formula & system & functional & remark & result \\
\hline
clean W(110) & tetrakis(dimethylamido)hafnium adsorbed on a full inhibitor layer of (dimethylamino)dimethyl(octyl)silane (bound by SiMe2(nOct)(NMe2) → SiC11H26N* + CH3*; 1.3 per nm²), less one molecule per cell,, slab cell with a surface area of 1.48 nm² & r²SCAN+rVV10 & - & shortest adsorbate–surface H–W distance (H of the adsorbate, W of the surface) 2.40 Å; z(Hf, precursor) − z(top heavy atom, undisturbed layer) 1.5 Å; net QTAIM (Bader) charge of the adsorbed species -0.02 e \\
amorphous WO3 with 4.1 OH per nm² (a model of tungsten's native oxide), carrying the product of O-H* + Mo(NMe2)4 → O-Mo(NMe2)3* + HNMe2 & H2 adsorbed, slab cell with a surface area of 1.46 nm² & r²SCAN+rVV10 & one patch of a glass that a learned potential made; the precursor's own reaction is doubtful & shortest adsorbate–surface H–W distance (H of the adsorbate, W of the surface) 3.48 Å; net QTAIM (Bader) charge of the adsorbed species 0.00 e \\